{"formula": "KBaAs", "sg": "F-43m, #216", "xc": "SOGGA", "bulk modulus B [GPa]": 24}
{"formula": "MnFe2Pt2Co5", "sg": "P4mm, #99", "xc": "PET-OMat-S (machine-learned potential)", "bulk modulus B [GPa]": 179}
{"formula": "Ti3Au5", "sg": "P4/mmm, #123", "xc": "PET-OMat-S (machine-learned potential)", "bulk modulus B [GPa]": 144}
{"formula": "CsRbSnF6", "sg": "P312, #149", "xc": "SevenNet-l3i5 (machine-learned potential)", "bulk modulus B [GPa]": 15}